Calculated properties

Formula	Symmetry	Method	Result
NaBaAgSnSe4	I-4	r²SCAN+rVV10	field gradient Vzz (Se) 28.9 ×10²¹ V/m²; field gradient's asymmetry (Se) 0.23
cubic ZnInF₃	Pm3̄m	r2SCAN	shear modulus 30.8 GPa; Young's modulus 82.5 GPa; Poisson ratio 0.34; density 5.65 g/cm³; hydrostatic bulk modulus 85.8 GPa; universal anisotropy index 0.00
rhombohedral YScSbTe	R3m	r²SCAN+rVV10	unscreened plasma energy of free electrons 2.52 eV; least unscreened plasma energy over polarisations 1.73 eV; lowest plasmon 15.68 eV; interband onset 0.39 eV; sunlight absorbed by an opaque piece 62 %; daylight through a 10 nm film 39 %
triclinic KAs₂Se₄	P1̄	r²SCAN+rVV10	electrons per atom (filled shells, K 3p) 6.0; band centre from the valence band top (filled shells, K 3p) -13.73 eV; electrons per atom (filled shells, As 4s) 1.8; band centre from the valence band top (filled shells, As 4s) -10.37 eV; electrons per atom (filled shells, As 4p) 2.8; electrons per atom (filled shells, Se 4p) 4.4